Simulation summary

Crystal	Case	Method	Remark	Result
reaction IrCp(CO)* → Ir(Cp)* + CO* on Ir(211)	-	harmonic transition-state theory on r2SCAN+rVV10//rev-vdW-DF2	the same calculation in rev-vdW-DF2 missed its lab check on barriers; an adsorbate's ring lies on the surface, and has nearly left its metal	log10 of the forward rate constant in s⁻¹ at 200 °C 7.1; log10 of the forward rate constant in s⁻¹ at 300 °C 8.1; log10 of the forward rate constant in s⁻¹ at 400 °C 8.9
the reaction HCOOH* → HCOO* + H* on Ru(10-15) precovered with 1.2 dmpd per nm²	1.69 nm² cell, dmpd: 2,4-dimethylpentadienyl	harmonic transition-state theory on optB88-vdW//rev-vdW-DF2	the same calculation in rev-vdW-DF2 missed its lab check on clean surfaces' barriers	log10 of the forward rate constant in s⁻¹ at 200 °C 11.2; log10 of the forward rate constant in s⁻¹ at 300 °C 11.7; log10 of the forward rate constant in s⁻¹ at 400 °C 12.1; common logarithm of the rate constant of the back reaction in s⁻¹ per site, at 300 °C and unit coverages -1.0
reaction Rh(C2H4)2(acac)* → Rh(CH3C(O)CHC(CH2)O)(C2H4)2* + H* on Rh(211) precovered with 5.6 Al per nm²	1.78 nm² cell, acac: acetylacetonate	harmonic transition-state theory on r2SCAN+rVV10//rev-vdW-DF2	the same calculation in rev-vdW-DF2 missed its lab check on clean surfaces' barriers; it may split as it lands; the slab's lower magnetic state isn't used; may be too fast, as any rise to the separated fragments isn't counted	log10 of the forward rate constant in s⁻¹ at 200 °C 11.5; log10 of the forward rate constant in s⁻¹ at 300 °C 11.5; log10 of the forward rate constant in s⁻¹ at 400 °C 11.5
dissociation of adsorbed MoCl5 into adsorbed MoCl4 and Cl on CO-precovered Mo(110) (5.3 CO per nm²)	slab area 1.12 × 10⁻¹⁴ cm² per cell	harmonic transition-state theory on RPBE//rev-vdW-DF2	an adsorbed state may be short-lived; it may split as it lands; may be too fast, as any rise to the separated fragments isn't counted	log10 of the forward rate constant in s⁻¹ at 200 °C 9.8; log10 of the forward rate constant in s⁻¹ at 300 °C 10.3; log10 of the forward rate constant in s⁻¹ at 400 °C 10.6